Computed values

the reaction CH3CCHC* → CH3C* + CHC* on Ni/Si-terminated NiSi(111)
functional: harmonic transition-state theory on optB88-vdW//rev-vdW-DF2
remark: the same calculation in rev-vdW-DF2 missed its lab check on barriers
log10 of the forward rate constant in s⁻¹ (200 °C): -7.5
log10 of the forward rate constant in s⁻¹ (300 °C): -4.0
log10 of the forward rate constant in s⁻¹ (400 °C): -1.4
log10 of the backward rate constant in s⁻¹ (300 °C, per site at unit coverages): 2.6

surface reaction CH3C(CH)N* + O* ⟶ CH3C(C)N* + OH* on the Co(0001) slab
functional: harmonic transition-state theory on RPBE//rev-vdW-DF2
log10 of the forward rate constant in s⁻¹ (200 °C, per site at unit coverages): 0.9
log10 of the forward rate constant in s⁻¹ (300 °C, per site at unit coverages): 3.0
log10 of the forward rate constant in s⁻¹ (400 °C, per site at unit coverages): 4.6
log10 of the backward rate constant in s⁻¹ (300 °C, per site at unit coverages): 6.1